Simulation summary

Compound & Space group & Case & Method & Remark & Result & lab value \\
\hline
PdFeSr$_2$O$_6$ & R$\bar{3}$ & - & DFT-r2SCAN & - & largest atomic moment 3.00 μB; magnetisation 0.00 T; size of the spin polarisation at Fermi level 0.00 %; lead of parallel spins over the best other order -18 meV per magnetic atom & - \\
ZnMg$_3$O$_4$ & Cm & - & DD-r2SCANH with spin-orbit coupling & - & calculated band gap 6.07 eV & - \\
AlHg$_2$CuTe$_4$ & I$\bar{4}$ & temperature: 300, doping: 20 & DFT-r2SCAN & - & ratio of the best axis's peak power factor with electrons at 300 K to the worst axis's at that doping 1.1; complexity factor with 10²⁰ holes per cm³ at 300 K 1.6; ratio of the best axis's peak power factor with holes at 300 K to the worst axis's at that doping 1.0 & - \\
Rh$_6$Sc$_2$B & Fm$\bar{3}$m & - & DFT-r2SCAN & - & formation energy -0.81 eV per atom & - \\
GaHf$_2$C & P6$_3$/mmc & - & DFT-r2SCAN & - & elongation of the equilibrium shape 1.16; flatness of the equilibrium shape 1; share of the equilibrium shape on its main form of face 41.1 %; mean surface energy of the equilibrium shape 2.12 J/m²; formation energy of a 5 nm particle -0.572 eV per atom; sphericity of the equilibrium shape 0.94 & - \\
Cd$_2$HgMgTe$_4$ & I$\bar{4}$2m & - & r2SCAN+rVV10 & - & formation energy -0.55 eV per atom & - \\
Al$_7$GaO$_{12}$(0001) slab & R$\bar{3}$ & - & DFT-r2SCAN & - & surface energy 1.70 J/m² & - \\
Sn$_2$BeMgP$_4$ & I$\bar{4}$ & - & DFT-r2SCAN & - & density 3.67 g/cm³; energy above competing phases 30 meV/atom; cohesive energy 3.52 eV/atom & - \\
AuAgO$_2$ & P2$_1$/c & - & a fit to the RPA's screening (on r2SCAN's bands) & - & inverse range of the screening 1.37 Å⁻¹ & - \\
BiSb$_7$Te$_{12}$ & C2/m & H at an interstitial site & r2SCAN+rVV10, against HSE06's band edges & - & defect's deepest level, from the nearer band edge 0.13 eV; defect's donor level, below the conduction-band bottom 0.13 eV; defect's acceptor level, above the valence-band top 0.36 eV; formation energy of interstitial H⁺ at the valence-band top 1.47 eV & - \\
Ti$_2$PbBaO$_6$ & Amm2 & - & DFT-r2SCAN & - & volume 13.0 Å³ per atom & - \\
Zr2InN & P63/mmc & - & DFT-PBEsol & - & density 7.58 g/cm³; energy above competing phases -32 meV/atom; states at Fermi level 0.40 per eV per atom & density 7.53 g/cm³ (hexagonal, X-ray density) \\
MnCu$_4$Te$_4$ & C2/m & - & DFT-r2SCAN & - & formation energy -0.15 eV per atom & - \\
magnesium orthogermanate & Pnma & Bi substitutional on Mg & a hydrogen-like model (on r2SCAN's band mass) & a hydrogen-like estimate & defect's donor level by HSE06, below the conduction-band bottom 0.10 eV & - \\
Co$_3$GeSi$_2$ & P6/mmm & - & DFT-r2SCAN & - & magnetic moment 0.00 μB per atom & - \\
Lu2SeS2 & Immm & start: r²SCAN & GW (G0W0@r2SCAN) & - & calculated band gap 3.10 eV & - \\